Calculated properties

CaZnMn$_3$Si$_5$O$_{15}$ in P$\bar{1}$, #2 by r²SCAN+U shifted to the HSE06 gap => long-wavelength refractive index 1.70, ε$_∞$ 2.88, RI at 589 nm 1.71, Δn(λ → ∞) 0.010, optical anisotropy Δn (589 nm) 0.010, ν$_d$ 59
BeSe$_2$O$_5$ in P$\bar{1}$, #2 by r²SCAN+rVV10 shifted to the HSE06 gap => long-wavelength refractive index 1.84, ε$_∞$ 3.39, RI at 589 nm 1.88, Δn(λ → ∞) 0.204, optical anisotropy Δn (589 nm) 0.229, ν$_d$ 32
RbAgCuBr$_6$ in Cm, #8 by r²SCAN+rVV10 shifted to the HSE06 gap => long-wavelength refractive index 4.15, ε$_∞$ 17.2, RI at 589 nm 1.86, Δn(λ → ∞) 3.811, optical anisotropy Δn (589 nm) 1.196, threshold energy for direct absorption of 1 per micrometer 0.79 eV
cesium zinc orthophosphate in Pna2$_1$, #33 by r²SCAN shifted to the HSE06 gap => long-wavelength refractive index 1.60, ε$_∞$ 2.57, RI at 589 nm 1.61, Δn(λ → ∞) 0.005, optical anisotropy Δn (589 nm) 0.005, ν$_d$ 69
CsMn2SnBr8 in P-3 by r²SCAN+U+rVV10 shifted to the HSE06 gap => long-wavelength refractive index 2.08, ε$_∞$ 4.31, RI at 589 nm 2.05, Δn(λ → ∞) 0.062, optical anisotropy Δn (589 nm) 0.480, threshold energy for direct absorption of 1 per micrometer 1.46 eV
BaGeV$_2$O$_8$ in C2/m, #12 by r²SCAN shifted to the HSE06 gap => long-wavelength refractive index 1.93, ε$_∞$ 3.74, RI at 589 nm 1.98, Δn(λ → ∞) 0.079, optical anisotropy Δn (589 nm) 0.083, ν$_d$ 28
Tl$_4$NpO$_5$ in I4/m, #87 by r²SCAN shifted to the HSE06 gap => long-wavelength refractive index 2.48, ε$_∞$ 6.16, RI at 589 nm 2.65, Δn(λ → ∞) 0.027, optical anisotropy Δn (589 nm) 0.033, threshold energy for direct absorption of 1 per micrometer 3.09 eV
Y$_2$SiI$_2$ in R$\bar{3}$m, #166 by r²SCAN+rVV10 shifted to the HSE06 gap => long-wavelength refractive index 3.41, ε$_∞$ 11.6, RI at 589 nm 2.26, Δn(λ → ∞) 0.885, optical anisotropy Δn (589 nm) 1.441, threshold energy for direct absorption of 1 per micrometer 0.90 eV
monoclinic (H₃O)₂UF₆ in No. 12 by r²SCAN+rVV10 shifted to the HSE06 gap => long-wavelength refractive index 1.44, ε$_∞$ 2.09, RI at 589 nm 1.45, Δn(λ → ∞) 0.061, optical anisotropy Δn (589 nm) 0.062, ν$_d$ 80
Rb3Cd2Br7 in I4/mmm by r²SCAN+rVV10 shifted to the HSE06 gap => long-wavelength refractive index 1.82, ε$_∞$ 3.30, RI at 589 nm 1.87, Δn(λ → ∞) 0.004, optical anisotropy Δn (589 nm) 0.004, ν$_d$ 19
K$_4$UNb$_3$O$_{12}$ in Im$\bar{3}$m, #229 by r²SCAN+U shifted to the HSE06 gap => long-wavelength refractive index 2.17, ε$_∞$ 4.71, RI at 589 nm 2.25, threshold energy for direct absorption of 1 per micrometer 3.89 eV, calculated offset of the absorption onset above the band gap 1.20 eV, threshold energy for direct absorption of 10 per micrometer 4.45 eV
Cu2MnTiS4 in I-42m by r²SCAN shifted to the HSE06 gap => long-wavelength refractive index 2.94, ε$_∞$ 8.64, RI at 589 nm 3.76, Δn(λ → ∞) 0.143, optical anisotropy Δn (589 nm) 0.373, threshold energy for direct absorption of 1 per micrometer 2.02 eV
Fr$_3$(SO$_4$)$_2$ in C2/m, #12 by r²SCAN shifted to the HSE06 gap => long-wavelength refractive index 2.61, ε$_∞$ 6.83, RI at 589 nm 1.60, Δn(λ → ∞) 2.135, optical anisotropy Δn (589 nm) 0.285, threshold energy for direct absorption of 1 per micrometer 0.57 eV
TiMnPtAl in F-43m by r²SCAN shifted to the HSE06 gap => long-wavelength refractive index 4.47, ε$_∞$ 20.0, RI at 589 nm 5.76, threshold energy for direct absorption of 1 per micrometer 1.73 eV, calculated offset of the absorption onset above the band gap 0.62 eV, threshold energy for direct absorption of 10 per micrometer 2.03 eV
LiTl$_2$PaSe$_4$ in P2/m, #10 by r²SCAN+rVV10 shifted to the HSE06 gap => long-wavelength refractive index 2.78, ε$_∞$ 7.70, RI at 589 nm 3.11, Δn(λ → ∞) 0.328, optical anisotropy Δn (589 nm) 0.458, threshold energy for direct absorption of 1 per micrometer 2.32 eV
Ga$_2$ZrBr$_6$ in P2$_1$/c, #14 by r²SCAN+rVV10 shifted to the HSE06 gap => long-wavelength refractive index 2.26, ε$_∞$ 5.11, RI at 589 nm 2.44, Δn(λ → ∞) 0.062, optical anisotropy Δn (589 nm) 0.119, ν$_d$ 7.6